crystal; space group; case; functional; result
In5NP3As; Imm2, No. 44; -; PET-OMat-S (machine-learned potential); "Hill-averaged shear modulus GH 32.26 GPa; isotropic Young's modulus in the Voigt–Reuss–Hill (VRH) scheme 82.62 GPa; Poisson's ratio (Hill) 0.281; theoretical Vickers hardness (Hv, empirical model) 4.871 GPa; polycrystalline longitudinal sound velocity 4.551 km/s; aggregate shear-wave velocity VS 2.512 km/s"
Ge4SSeTe2; P21/m, No. 11; nanosheet, number of layers: 1; hybrid DFT (HSE06); calculated smallest direct gap 1.201 eV